First-principles data

## ScIn6AlN8 (space group C2/m), neutral In vacancy (site 1 of 3), 32-atom cell
RS-DDH results
calculated largest spacing between adjacent energy levels near the Fermi level: 0.413 eV
calculated HOMO-LUMO gap: 0.000 eV
total spin magnetic moment of the cell: 3 Bohr magnetons
largest local magnetic moment (spin contribution): 0.336 Bohr magnetons

## 6H-Ba4O9Ta2 (space group P6_3/m), P_{O} (4-fold site), 1 out of 18
hybrid DFT (HSE06) results
remark: doubtful: differences from other cells or methods may come from unequal k-meshes, smearings or other settings
largest local magnetic moment (spin contribution): 0.513 Bohr magnetons